Simulation summary

hydroxylated rutile SnO2(110) with 4.7 terminal and 4.7 bridging OH groups per nm², reaction O-ZnMe* + H2O → O-Zn(OH)* + CH4 (co-reactant's ligand exchange; following O-H* + ZnMe2 → O-ZnMe* + CH4; the grafted Zn is bonded to one O and one OH of the surface), 1.29 nm² cell
functional: rev-vdW-DF2//r2SCAN+rVV10
remark: not checked against measurements; sensitive to the slab's thickness
adsorption energy before reaction, E(adsorbed) − E(separated): -0.71 eV
energy of the separated products relative to the separated reactants, at the best site found: -0.41 eV

amorphous Ga-Zn mixed oxide with a molar Ga-to-Zn ratio of 1:5, O atom (of a hydroxyl; neighbours Ga at 1.90 Å (which has 4 O), Zn at 2.19 Å (4 O), Zn at 2.41 Å (4 O); H at 0.991 Å; 0.99 Å from the defect) at interstitial H (charge +1; as a hydroxyl; nearest metals Zn at 2.4 Å, Ga at 2.5 Å, Zn at 2.6 Å, Zn at 2.6 Å and Zn at 2.8 Å)
functional: r2SCAN
remark: such values missed their lab check; a learned potential made the glass; includes a lasting rearrangement of the glass
¹⁷O quadrupolar coupling constant C_Q: -4.78 MHz
ηQ: 0.45

Ia-3 phase of In2O3 with molybdenum incorporated at 1.56% of its indium sites (4.8×10²⁰ dopants per cm³), periodic array of neutral dopants, site beside 6 O, at the undoped r2SCAN lattice, site symmetry -3, no spin-orbit coupling
functional: LAK on r2SCAN geometries
remark: the same calculation in HSE06 missed its lab check; another form is close in energy, and other methods may prefer it; dopant states pin the Fermi level, so the carrier count is an estimate
computed doping-induced change in the separation of the host-like conduction and valence band edges: 0.041 eV

zinc-blende SiGe, point defect Tc_Si, an ordered alloy, charge 0, spin 1/2, about D2d symmetry, nucleus: Ge with 4 Si at 2.40 to 2.41 Å, 6.06 Å from the atom with the most spin, mean of 8 alike
functional: DD-PBE0 on HSE06 geometries
remark: the isotropic part lacks core polarization
⁷³Ge isotropic HF parameter a: 0.21 MHz
⁷³Ge anisotropic hf coupling A_aniso (A∥ = A_iso + 2A_aniso): 0.09 MHz